Calculated properties

compound & symmetry & system & method & remark & ω_max(Γ) [cm-1] \\
\hline
InZn₃Zr₂ & Pmm2 & - & HSE06 hybrid DFT & without LO-TO splitting & 236 \\
MoSi₅Ge₆ & P3m1 & - & DFT (PBEsol) & without LO-TO splitting & 398 \\
ScGe₂SbSe₅ & Cm & - & r2SCAN meta-GGA & without LO-TO splitting & 239 \\
GaZn₂CuTe₄ & I4̄2m & -0.8% equibiaxial strain in (100) & DFT (PBEsol) & without LO-TO splitting & 203 \\